DFT results

At the r²SCAN on r²SCAN+rVV10 geometries level, a surface Hf atom (bonded to 6 O, and to S of the adsorbate; 3.3 Å below the adsorbate-free surface's top heavy atom) beside intact adsorbed BuSH on amorphous HfO2 with 6.7 OH per nm² (coverage 0.84 per nm²) (remark: one small patch, and a learned potential made the glass) shows a Bader charge on Hf in the ground state of 2.60 e and a final-state partial charge on Hf from Bader analysis, including the charge of the core hole of 2.72 e. According to r²SCAN on r²SCAN+rVV10 geometries, a Hf atom (in ClHHfO; bonded to O and Cl, and to 3 O of the surface) of the adsorbed product of the step (O)2HfCl2* + H2O → (O)2HfCl(OH)* + HCl (earlier: HfCl4 binds at O-H and loses Cl as HCl, then the grafted group loses Cl as HCl to another O-H) on amorphous SiO2 surface with OH at an areal density of 4.1 nm⁻² (surface coverage 0.69 nm⁻²) (remark: one small patch, and a learned potential made the glass; the surface is metastable, as it has a lower form; the product may have lower forms) has a Bader charge on Hf in the ground state of 2.59 e, a final-state partial charge on Hf from Bader analysis, including the charge of the core hole of 2.74 e and a number of electrons gained by the adsorbate on core-hole formation from Bader analysis, which overestimates the charge transfer of 0.48.